DFT (PBEsol) gives the (10-10) surface of Mg3RhAg2 [P-3m1] (7.8 Å film) a surface energy of 1.33 J/m2.
DFT (PBEsol) predicts that IrCo₂Ga [F4̄3m] has a density of states within about 0.2 eV of the Fermi level of 1.162 states/eV per atom, a mean Fermi velocity of 1.947 10⁵ m/s, a spin polarisation near the Fermi level of -71.42 %, a shear modulus (Hill average) of 48.08 GPa, a Young's modulus (Hill average) of 135.0 GPa and an elastic constant C11 of 248.0 GPa.
SOGGA11 gives the neutral V(Sn) defect (site 2 of 3) in Au₂Cu₃InSn₆ [P3̄m1] (36-site supercell, all Δμ = 0 relative to the elemental phases) (remark: doubtful: it includes the strain energy of another functional's geometry) a defect formation energy of 1.42 eV.
DFT (r2SCAN) gives a neutral Ga-on-Sb antisite in Ga3AlP2Sb2 [C2] (32-atom cell) (remark: doubtful: the moment doesn't fit the electron count, so bands are partly filled on this k-mesh) a net spin moment of the cell of 1.222 μB and a largest spin moment on one atom of 0.183 μB.
DFT (r2SCAN) gives TiWO₃ [C2/m] an energy of formation of -2.33 eV/atom.
DFT (r2SCAN) predicts that Sr₃CoRh₂Ir₃Ge₆ [F222] has a density of states within about 0.4 eV of the Fermi level of 0.320 states/eV per atom and an energy of mixing from SrRhIrGe2 and SrCoIrGe2 in the I-4m2 structure of -1.554 meV/atom.
PBEsol+SOC predicts that the Cd(Si) defect in zircon (ZrSiO₄) (1/6 substitution) has a net spin moment of the cell of 1.999 μB, a largest spin moment on one atom of 0.409 μB and a largest orbital moment on one atom, in size of 0.007 μB.
hybrid DFT (HSE06) predicts that the Ir(Fe) defect (8-fold site) in xifengite (Fe₅Si₃) (1/20 substitution) has a density of states within about 0.4 eV of the Fermi level of 0.251 states/eV per atom, a spin polarisation near the Fermi level of -29.12 %, a net spin moment of the cell of 39.38 μB and a largest spin moment on one atom of 2.597 μB.
DFT (PBEsol) gives CsHgInCl₆ [P312] a shear modulus (Hill average) of 4.97 GPa, a Young's modulus (Hill average) of 13.50 GPa, an elastic constant C11 of 28.62 GPa, an elastic constant C12 of 17.24 GPa and an elastic constant C13 of 10.94 GPa.
TM predicts that CsCuBr₃ [I4/mmm] (remark: doubtful: the gap is so narrow that the bands may be inverted) has a mean electron mass of 0.23 m_e.
DFT-LDA predicts that a neutral Co interstitial in CoNiCuAl2 [P3m1] (30-atom cell) has a density of states within about 0.4 eV of the Fermi level of 0.619 states/eV per atom.
HISS+SOC predicts that a two-dimensional crystal of CuSe₂Cl [P2₁/c] (1 ML) has a calculated smallest direct gap of 2.307 eV and a hole mass (harmonic mean over directions) of 0.735 m_e. When bulk CuSe2Cl (P21/c) is measured, the optical gap is 1.6 eV (single crystal, 298 K, spectral reflectance).
AM05 predicts that the neutral Nb(Ta) defect (site 4 of 4) in Ta₈Nb₅ [P1̄] (Ta-rich environment, 26 atoms per supercell) (remark: doubtful: it includes the strain energy of another functional's geometry) has a defect formation energy of -0.02 eV.
DFT-LDA predicts that the (1 1 0) surface plane of La₃Cu [P4/mmm] (5.1 Å slab) has a work function of 2.98 eV.
hybrid DFT (HSE06) predicts that a two-dimensional crystal of SrGe₂I₆ [C2/m] (2L) has an ionization energy of 6.57 eV.
r2SCAN+rVV10 gives the (0 1 0) surface plane of wolframite-type GaTaO₄ (16.7 Å slab) an electron affinity of 4.10 eV.